At the r2SCAN molecular dynamics level, the recoil ejection of SiF from the surface of fluorine-terminated silicon (111) surface with one F on each topmost atom (7.628 eV center-of-mass recoil of SiF along the outward normal, with its Si atom 1.61 Å below the highest atom and 3 Si-Si bonds to the substrate, cell area 1.15 nm², T = 0 K, one trajectory) shows a SiF displacement along the outward normal at t = 114.57 fs of 3.52 Å.